F on O's site next to La on Zr's site in HfZrO4 [Pc] (polar orthorhombic phase, Hf and Zr in alternate (001) planes, charge +1, spin 1/2, on the O site with 2 Hf and 1 Zr at a mean 2.11 Å, about C1 symmetry, nucleus: Zr with 7 O at 2.02 to 2.29 Å, 2.12 Å from the atom with the most spin) was studied in HSE06 hybrid DFT (remark: a lower, rearranged state exists), where its e²qQ/h (⁹¹Zr) equals 41.3 MHz, its EFG asymmetry parameter η equals 0.68, its integrated spin magnetization in the atom's Voronoi volume equals -0.013 electrons, its l = 0 projected spin population in the atom's PAW sphere equals -0.003 electrons and its atomic d spin population ρ_d (PAW sphere) equals -0.010 electrons.

Within PBEsol on HSE06 geometries, Ca on Zr's site in monoclinic ZrO2 [P21/c] (charge -1, spin 1/2, about C1 symmetry, nucleus: Zr with 7 O at 2.04 to 2.24 Å, 2.12 Å from the atom with the most spin) (remark: this charge is never the stable one) is found to have an e²qQ/h (⁹¹Zr) of -11.8 MHz and an integrated spin magnetization in the atom's Voronoi volume of -0.014 electrons.

Within r2SCAN on HSE06 geometries, Zr on Si's site next to interstitial O in alpha-quartz SiO2 [P3221] (charge +1, spin 1/2, about C1 symmetry, nucleus: Zr with 6 O at 1.89 to 2.52 Å, part of the defect, 2.32 Å from the atom with the most spin) is found to have an e²qQ/h (⁹¹Zr) of -64.7 MHz and an integrated spin magnetization in the atom's Voronoi volume of -0.005 electrons.

Within PBEsol on HSE06 geometries, the V_Si–V_O complex in zircon (ZrSiO4) (charge -3, spin 1/2, about Cs symmetry, nucleus: Zr with 7 O at 2.14 to 2.30 Å, with the most spin) (remark: not checked against measurements) is found to have an e²qQ/h (⁹¹Zr) of -22.8 MHz.